Computed values

Compound & Space group & System & Theory & Remark & Result \\
\hline
gas-phase reaction GaH3(OH2) → GaH3 + H2O & - & - & a collision-limit estimate on ωB97M-V//PBE0-D3(BJ) & not checked against measurements & upper bound on log10(k∞/s⁻¹) at 200 °C 10.6; upper bound on log10(k∞/s⁻¹) at 300 °C 11.4; upper bound on log10(k∞/s⁻¹) at 400 °C 12.0 \\
pseudomorphic V on W(100) & - & - & r2SCAN+rVV10 & this method missed its lab check on wetting; the slab's magnetism may be an artefact & differential formation energy per atom of monolayer 1, unstrained bulk metal reference (wetting if negative) -1.17 eV; formation energy per atom of monolayer 2 relative to the unstrained bulk metal -0.03 eV; formation energy per atom of monolayer 3 relative to the unstrained bulk metal -0.08 eV; first-monolayer wetting energy per unit area relative to the bulk metal (negative = wetting) -1.88 J/m²; adsorption energy per atom of the first monolayer, free-atom reference (positive = exothermic) 6.09 eV; energy change per atom on swapping the first monolayer with the substrate's outermost layer 0.91 eV \\
TiN(111) with θ(O) = 1 at the next N sites and θ(H) = 1/3 on top of the O & - & reaction O-H* + MoOF4 → O-MoF4(OH)*, lateral cell area: 0.93 nm² & RPBE//r2SCAN+rVV10 & not checked against measurements & E(adsorbed products) − E(separated reactants) 0.12 eV \\
ZrO2 & P42/nmc & Re on Zr's site & DD-RSH-CAM & - & d_min(Re–O), q = +3 1.74 Å; off-centre displacement of the Re atom at charge +3 0.33 Å; d_min(Re–O), q = +2 1.79 Å; off-centre displacement of the Re atom at charge +2 0.25 Å; d_min(Re–O), q = +1 1.90 Å; off-centre displacement of the Re atom at charge +1 0.02 Å \\
amorphous Al2O3 with 7.2 OH per nm² & - & Xe atom (no bond to the surface) of reacted XeF2 (split into Xe (with no bond to the surface) and 2 × F (on Al)), coverage 0.90 per nm² & r2SCAN on r2SCAN+rVV10 geometries & one small patch, and a learned potential made the glass; the surface is metastable, as it has a lower form; other products may be lower & Q_Bader of Xe (ground state) 0.02 e; final-state partial charge on Xe from Bader analysis, including the charge of the core hole 0.97 e; screening electrons gained by the adsorbate with the core hole (Bader count, which overstates charge transfer) 0.06 \\
SiO2(101) (α-cristobalite, 4.9 single silanols/nm²) & - & band of the O-H stretch of OH bonded to Si (2 modes per cell) at the reacting site before the step O-H* + Hf(NEtMe)4 → O-Hf(NEtMe)3* + HNEtMe, lateral cell size 1.6 nm² & r2SCAN+rVV10 & not checked against measurements & IR intensity per cell with the field normal to the surface 8.9 km/mol \\
an isolated pair of neutral Mn atoms & - & lowest electronic state found, head-on collision, by centre-of-mass energy & scalar-relativistic MP2 & not checked against measurements; less sure, as one determinant describes the pair poorly & minimum interatomic separation R_min in a collision at 3 eV 1.823 Å \\
Hf2PdSb3 (hafnium palladium antimonide) & P-4m2, #115 & r²SCAN geometry & PBEsol + Boltzmann transport with a constant mean free path & the same calculation in r2SCAN missed its lab check; so anisotropic that a polycrystal's value can lie far from the mean & ordinary low-field Hall coefficient RH for B ∥ a at 295 K (negative for electrons) 8.64 ×10⁻¹⁰ m³/C; ordinary weak-field Hall coefficient at 295 K with the field along the c axis (negative for electron-like carriers) -1.69 ×10⁻¹⁰ m³/C; low-field ordinary Hall constant at 295 K, averaged over field directions (positive if hole-like) 5.20 ×10⁻¹⁰ m³/C \\
Ru & P63/mmc, #194 & isolated [2-1-10] nanowire with a diameter of 0.62 nm, made, temperature 300 K, axial current flow, 6 atoms in the 1D unit cell & RPBE on rescaled r2SCAN geometries & not checked against measurements; functionals differ widely on its moments & G_ball 4.99 G₀; ballistic conductance per unit cross-sectional area 1.26 ×10¹⁵ S/m²; area-normalized ballistic conductance relative to bulk 0.880; conductivity normalised by its bulk value at the same constant τ 0.386; percentage of ballistic conductance carried by majority-spin electrons 39 % \\
an O vacancy with added F near the interface of amorphous Al2O3 on amorphous In3GaZn2O8 & - & 0.6 Å into the amorphous In3GaZn2O8 from interface 2 & HSE06 & one site in one model; not checked against measurements & energy gain on capture of a free F atom (positive if bound) without change of the charge state +1 6.61 eV \\
a free-standing (011) film of 8 cation layers cut from monoclinic (P21/c) HfO2 & - & with 3 HCl taken up on each face per 37 Å² cell & LDA on r2SCAN+rVV10 geometries & not checked against measurements; some molecules are loosely bound and turn easily; sensitive to the arrangement of H & magnitude of the vacuum-level offset between the two faces 0.00 eV \\
decomposition of surface-bound CH3C(N)NCHO to surface-bound CH3C(N)NCO and hydrogen adatom on Cu(111) & - & - & optB88-vdW//rev-vdW-DF2 & the same calculation in rev-vdW-DF2 missed its lab check & activation barrier relative to the adsorbed reactant 1.14 eV \\
gaseous Ni(N(CH3)2)Cp & - & - & PBE0-D3(BJ)//ωB97X-D3(BJ) & the singlet is spin-contaminated, so the true gap may be twice this & singlet–triplet splitting E(S) − E(T) 34.5 kJ mol⁻¹ \\
amorphous In-Ga-Zn-O (In:Ga:Zn = 2:2:1) & - & O atom (bonded to 3 In and 1 Ga; 4.00 Å from the defect) at interstitial H (charge -1; as a hydroxyl; nearest metals Ga at 2.4 Å, In at 2.4 Å, Zn at 2.5 Å, Zn at 2.7 Å and In at 3.1 Å) & HSE06 on r2SCAN geometries & such values missed their lab check; a learned potential made the glass; metals trap two of the electrons, and in HSE06 such forms are almost never as stable as charge +1; includes a lasting rearrangement of the glass & ¹⁷O NMR quadrupolar coupling parameter C_Q -2.94 MHz \\
a-InGaZnO4 (low density, 4.75 g/cc) & - & Ga atom (bonded to 4 O at 1.81 to 1.91 Å), sample 3, generated by quenching, no defect introduced & HSE06 on r2SCAN geometries & such values missed their lab check; a learned potential made the glass & ⁷¹Ga C_Q 24.8 MHz \\
substrate-free Hf0.5Zr0.5O2 film 6 cation layers thick, cut parallel to the (110) plane of the tetragonal P42/nmc crystal & - & alternating Hf/Zr planes, 2 Cl substituting for each of 1 O per 26 Å² per side, indexed to a 3.6 × 3.6 × 5.2 Å cell & LDA on r2SCAN+rVV10 geometries & not checked against measurements & energy of the uncleaved crystal above the bulk monoclinic phase (space group P21/c) 84.7 meV per cation \\